{"formula": "PdCoGe", "sg": "P4/nmm", "xc": "r²SCAN", "V/N [Å³ per atom]": 13.6}